| formula | symmetry | method | result |
|---|---|---|---|
| Ag2Sr4N | I4/mmm | r²SCAN | bulk modulus B0 33 GPa |
| Pb2ZrTiO6 | P4mm | r²SCAN | energy separation ΔE to the next valence band 0.00 eV |
| Al4Au3Ba | P4/mmm | r²SCAN | bulk modulus B0 75 GPa |
| Pu2UCeN4 | P2/m | r²SCAN | Ce local moment 0.36 Bohr magnetons; U local moment -0.99 Bohr magnetons |